DFT results

Compound  Symmetry  Method  Remark  Energy of mixing from Ba5Ta2Nb2O15 and Sr5Ta2Nb2O15 in the P-3m1 structure [meV/atom]
Ba$_2$Sr$_3$Ta$_2$Nb$_2$O$_{15}$  P3m1  DFT (r2SCAN)  doubtful: the cell and its end members may not have kept one structure  4.652